According to HSE06+D3(BJ), α-cesium lead trichloride has a calculated E_gap of 2.80 eV.
According to DFT (r2SCAN), Sr2Zn3Al intermetallic in P-6m2, hexagonal has a calculated E_gap of 0.00 eV.
At the DFT-PBEsol level, Ni3Cu in Pmmn shows a calculated E_gap of 0.00 eV.
According to hybrid DFT (HSE06), CaMnSb2 in P4/nmm (+1.5% biaxial strain in the (001) plane) has a calculated E_gap of 0.00 eV.
According to hybrid DFT (HSE06), the rhodium nickel platinum germanide Rh4Ni3PtGe4 in P-43m, cubic (at 6 gigapascals) has a calculated E_gap of 0.00 eV.
At the HSE06+D3 level, C2HgN2 in I-42d, tetragonal shows a calculated E_gap of 6.26 eV.
At the vdW-DF level, NiPtAl2 intermetallic in P4/mmm, tetragonal (with the lattice vectors of RhPtAl2) shows a calculated E_gap of 0.00 eV.
According to WC, ZrTiGe2Se2 in P4mm, tetragonal (with the lattice vectors of ZrTiSi2Se2) has a calculated E_gap of 0.00 eV.
According to DD-r²SCANH, the cesium indium iodide Cs2InI5 in P4/mmm, tetragonal has a calculated E_gap of 2.89 eV.
At the hybrid DFT (HSE06) level, the palladium lead fluoride PdPbF6 in R-3m, rhombohedral shows a calculated E_gap of 3.43 eV.
At the DFT (r2SCAN) level, Cd4MnS4Se in I-4 (no spin) shows a calculated E_gap of 0.00 eV.
At the DFT-PBEsol level, Mn7Pd9 intermetallic in I4/mmm, tetragonal (ε_biax = +1.2% in the (110) plane) (remark: not the ground state) shows a calculated E_gap of 0.00 eV.
At the AK13 level, sulphur in P21/c, monoclinic (at 8 gigapascals) shows a calculated E_gap of 2.35 eV. Experiment gives S (native sulfur, Fddd) at ambient pressure a band gap of 2.6 eV (approximate).
According to DFT (r2SCAN), In4Al3P3As4 in R3m (at 4.5 GPa) has a calculated E_gap of 1.37 eV.
According to DFT-PBEsol, potassium hexafluorostannate(IV) in P-31m, trigonal has a calculated E_gap of 5.40 eV.
According to hybrid DFT (HSE06), Ta5Cr2 in R-3m has a calculated E_gap of 0.00 eV.